Simulation summary

InGaPSb in P3m1 (at 1.5 GPa) was studied in GGA-PBEsol, where its lattice constant a equals 4.190 Å, its lattice constant c equals 6.909 Å, its density equals 5.332 g/cm³ and its mean distance to the nearest neighbour equals 2.464 Å.